DFT results

We ran DFT (r2SCAN) on Ti5Co7 (space group P-3m1) (remark: metallic, and in good metals electrons carry most of the heat) and found that its bulk over shear modulus is 3.25, its longitudinal sound speed is 5.72 km/s, its transverse sound speed is 2.67 km/s, its mean sound speed is 3.01 km/s, its Debye temperature is 382 K and its minimum lattice thermal conductivity is 1.1 W/(m K).
We ran hybrid DFT (HSE06) on KNa4I5 (space group Immm) and found that its theoretical band gap is 4.70 eV.
We ran DFT (r2SCAN) on LaY2In (space group Imm2) and found that its reflectance (450 nm) is 53 %, its reflectance (550 nm) is 55 %, its reflectance (633 nm) is 58 % and its reflectance (650 nm) is 57 %.
We ran r2SCAN+rVV10 on C12H11BrO2 (space group P21) and found that its theoretical band gap is 3.36 eV.
When Bi2MoO4(TeO3)2 (space group C2/c) is calculated with r2SCAN+rVV10, the nearest neighbours (Mo–O) is 1.75 Å, the nearest neighbours (Te–O) is 1.88 Å and the nearest neighbours (Bi–O) is 2.26 Å.
When FeUSe3 (space group Cmcm) is calculated with DFT (r2SCAN), the mean electron effective mass is 9.50 m_e.
When NaAgCaBr4 (space group Imma) is calculated with r2SCAN+rVV10, the energy above hull is 26 meV/atom, the cohesive energy is 3.38 eV/atom and the density is 3.90 g/cm³.
When Rb4KReO6 (space group C2/m) is calculated with DFT (r2SCAN), the quadrupole coupling size (Re) is 214 MHz and the highest NQR line (Re) is 61.6 MHz.